{"formula": "ClF3", "sg": "Pnma", "xc": "r2SCAN+rVV10 shifted to the HSE06 gap", "onset of direct absorption at 1 per μm [eV]": 4.90, "theoretical onset above band gap [eV]": 0.03, "onset of direct absorption at 10 per μm [eV]": 5.14, "direct absorption at 589 nm [per μm]": 0.00, "efficiency of an ideal solar cell 0.5 μm thick by direct absorption [%]": 0.0}
{"formula": "monoclinic Sr₂PtHfO₆", "sg": "#14", "xc": "r2SCAN", "elastic constant (C11) [GPa]": 283, "elastic constant (C12) [GPa]": 157, "elastic constant (C13) [GPa]": 115, "elastic constant (C22) [GPa]": 285, "elastic constant (C23) [GPa]": 86.5, "elastic constant (C33) [GPa]": 343}
{"formula": "PdAg14Au", "sg": "Amm2", "xc": "r2SCAN", "resistivity times mean free path along worst axis [×10⁻¹⁶ Ω m²]": 12.6}
{"formula": "monoclinic Ag₃OF", "sg": "#14", "xc": "r2SCAN", "volume [Å³ per atom]": 15.0}
{"formula": "monoclinic C₁₃H₇F₆N₅", "sg": "#15", "xc": "r2SCAN+rVV10", "electron density of states mass [m_e]": 4.1, "effective density of conduction states at 300 K [per cm³]": 2.1e+20, "distance to the next conduction band [eV]": 0.00, "hole mass [m_e]": 15, "hole density of states mass [m_e]": 11, "effective density of valence states at 300 K [per cm³]": 9.3e+20}
{"formula": "triclinic Sr₂CoIrO₆", "sg": "#2", "case": "193Ir Mössbauer spectrum", "xc": "r2SCAN", "mean isomer shift against Ir metal [mm/s]": 0.58}
{"formula": "CuMn5Te8", "sg": "F-43m", "xc": "r2SCAN+rVV10", "mean Bader charge (Cu) [e]": 0.24, "mean Bader charge (Mn) [e]": 0.95, "mean Bader charge (Te) [e]": -0.62}
{"formula": "monoclinic Y₄CuTeSe₂", "sg": "#10", "xc": "r2SCAN+rVV10", "shear modulus [GPa]": 35.4, "Young's modulus [GPa]": 91.3, "Poisson ratio": 0.29, "density [g/cm³]": 5.85, "hydrostatic bulk modulus [GPa]": 72.0, "universal anisotropy index": 1.8}
{"formula": "YZr", "sg": "Pbcm", "xc": "r2SCAN", "formation energy [eV per atom]": 0.06}
{"formula": "ScIrGa5", "sg": "P4/mmm", "xc": "r2SCAN", "unscreened plasma energy of free electrons [eV]": 5.04, "least unscreened plasma energy over polarisations [eV]": 4.30, "lowest plasmon [eV]": 15.12, "sunlight absorbed by an opaque piece [%]": 41, "daylight through a 10 nm film [%]": 22, "width of hyperbolic range [eV]": 0.00}
{"formula": "tetragonal NiCuSn", "sg": "#131", "xc": "r2SCAN", "unscreened plasma energy of free electrons [eV]": 6.06, "least unscreened plasma energy over polarisations [eV]": 5.05, "lowest plasmon [eV]": 14.04, "sunlight absorbed by an opaque piece [%]": 39, "daylight through a 10 nm film [%]": 31, "width of hyperbolic range [eV]": 0.00}
{"formula": "hexagonal Hf₃Zr₃CuSb₂", "sg": "#189", "xc": "r2SCAN", "permittivity at 633 nm (ε1)": 4.6, "permittivity at 633 nm (ε2)": 19}